[transition-state theory on rev-vdW-DF2//r2SCAN+rVV10] amorphous InGaZnO4 with 6.9 OH per nm², reaction MoO2Cl2 → MoO2Cl* + Cl* at a full inhibitor layer of aniline (bound by aniline + OH* → C6H6N* + H2O; 4.3 per nm²), 1.16 nm² cell, gas at 10 Pa (remark: not checked against measurements; an unconfirmed saddle; one patch of a glass that a learned potential made; the product can fall back, so it assumes a further step that takes 1 s; the slab has a lower form; with estimated vibrations): log10 of the site-normalised net rate (s⁻¹) at 250 °C, parallel reactions not considered = -10.1, log10 of the site-normalised net rate (s⁻¹) at 400 °C, parallel reactions not considered = -10.8, log10 of the site-normalised net rate (s⁻¹) at 550 °C, parallel reactions not considered = -11.2
[transition-state theory on optB88-vdW//r2SCAN+rVV10] amorphous SiO₂ surface with an OH density of 4.1 nm⁻², reaction O-H* + Ru(tmm)(CO)3 → O-Ru(CO)3(tmm·H)* (Ru(tmm)(CO)3 = tricarbonyl(trimethylenemethane)ruthenium) at a full inhibitor layer of CF3COOH (bound by CF3COOH + OH* → C2O2F3* + H2O; 3.4 per nm²), 1.45 nm² cell, gas at 10 Pa (remark: not checked against measurements; a higher saddle may lie on the way; from a constrained structure, not a true saddle; one patch of a glass that a learned potential made; the slab has a lower form; with estimated vibrations): log10 k_fwd (k_fwd in s⁻¹, adsorbed reactant) at 250 °C = -4.5